Sc2ZnGe2(301) (P4/mbm); DFT-r2SCAN; E_surf 1.26 J m⁻²
Cs2SiB4O9(10-1) (C2); DFT-r2SCAN; E_surf 0.72 J m⁻²
Nb2AsO6F(013) (Imma); DFT-r2SCAN (remark: perhaps lowered by a distortion); E_surf 0.16 J m⁻²
AgInS2 (Pna21), (011) surface; r2SCAN+rVV10; E_surf 0.57 J m⁻²
Mn2CoB2(111) (Cmmm); DFT-r2SCAN; E_surf 2.53 J m⁻²
Sc2Ti2O7(221) (C2/c); DFT-r2SCAN; E_surf 0.94 J m⁻²
cubic sodium selenoantimonate(211) (I-43m); DFT-r2SCAN (remark: may be polar); E_surf 0.39 J m⁻²
CoGa2Al6(11-20) (P-62m), no spin; DFT-r2SCAN; E_surf 1.25 J m⁻²
Ca2Hf3O8 (C2/m), (31-1) surface; DFT-r2SCAN; E_surf 0.98 J m⁻²
SrAl2O4 (P21), (001) surface; r2SCAN+rVV10; E_surf 1.44 J m⁻²
Rb2HgSnTe4(301) (I-42m); r2SCAN+rVV10; E_surf 0.37 J m⁻²
MnFe4Ga (P3m1), (0001) surface; DFT-r2SCAN; E_surf 2.07 J m⁻²
Cu4CdZnSn2S8 (P-42m), (110) surface; DFT-r2SCAN; E_surf 0.51 J m⁻²
Cd2Ge2AsP3(40-1) (C2); DFT-r2SCAN; E_surf 0.73 J m⁻²
Mg2Au(321) (I4/mcm); DFT-r2SCAN; E_surf 0.93 J m⁻²
Sc3SbSe2(10-1) (C2/c); DFT-r2SCAN; E_surf 0.47 J m⁻²
Sc3Hf2N4 (C2/m), (31-2) surface; DFT-r2SCAN; E_surf 1.47 J m⁻²
La2BC(51-2) (C2/m); DFT-r2SCAN; E_surf 0.77 J m⁻²
zinc aluminate spinel(100), another cut; DFT-r2SCAN (remark: may be polar); E_surf 2.29 J m⁻²
In3AlBi4 (P-43m), (110) surface; r2SCAN+rVV10; E_surf 0.46 J m⁻²
MgAg2In(211) (Fm-3m); DFT-r2SCAN; E_surf 0.91 J m⁻²
Al5As3S3(110) (Cm); DFT-r2SCAN; E_surf 0.77 J m⁻²
Na4SnO3(15-1) (Cc); DFT-r2SCAN; E_surf 0.59 J m⁻²
ZnBe2S3 (Fdd2), (010) surface; DFT-r2SCAN; E_surf 0.62 J m⁻²
AgCu2PS4(101) (I-4); DFT-r2SCAN (remark: may be polar); E_surf 0.46 J m⁻²
Ti6C5 (P-3m1), (0001) surface; DFT-r2SCAN; E_surf 1.53 J m⁻²
Rh2CoAl(110) (Fm-3m); DFT-r2SCAN; E_surf 2.06 J m⁻²
Co2ZnSi(103) (P4/mmm); DFT-r2SCAN; E_surf 1.99 J m⁻²
Li2HgTl(001) (P4/mmm); r2SCAN+rVV10; E_surf 0.71 J m⁻²
Sr2Cu2ZnO2S2(116) (I4/mmm); r2SCAN+rVV10; E_surf 0.99 J m⁻²
KAg3Al2(110) (Cmcm); DFT-r2SCAN; E_surf 0.68 J m⁻²
Sc3AuO(211) (Imma); DFT-r2SCAN; E_surf 1.69 J m⁻²